Calculated properties

DD-PBE0 on HSE06 geometries predicts that Ga incorporated on the In sublattice neighboring Al incorporated on the In sublattice in bixbyite In2O3 [Ia-3] (charge +1, spin 1/2, on the In site with 6 O at a mean 2.18 Å and the In site with 6 O at a mean 2.19 Å, about C1 symmetry, nucleus: In with 6 O at 2.09 to 2.36 Å, 4.77 Å from the atom with the most spin) (remark: the isotropic part lacks core polarization) has an A_iso(¹¹⁵In) of -44.5 MHz and a ¹¹⁵In anisotropic HF coupling A_aniso (A∥ = A_iso + 2A_aniso) of 2.11 MHz.
HSE06 gives an In vacancy neighboring N incorporated on the P sublattice in zinc-blende InP (charge -2, spin 1/2, about Cs symmetry, nucleus: In with 4 P at 2.55 to 2.58 Å, 2.55 Å from the atom with the most spin) (remark: the isotropic part lacks core polarization) an A_iso(¹¹⁵In) of -99.9 MHz and a ¹¹⁵In anisotropic HF coupling A_aniso (A∥ = A_iso + 2A_aniso) of -1.80 MHz.